Simulation summary

Crystal, Space group, Case, experimental value, Theory, Calculated band gap [eV]
Ge6SiC, "P3m1, #156", (0001)-plane biaxial strain: +1.5%, -, HSE06, 0.00
CrBa2SbSO5, "I4mm, #107", -, -, PBEsol+DMFT, 0.87
beta-PbO2, -, (110)-plane biaxial strain: +1.5%, "unstrained PbO2 (β, P42/mnm): optical gap = 1.7 eV", r2SCAN, 0.00
Si2AsN3, P21, -, -, HSE06, 3.00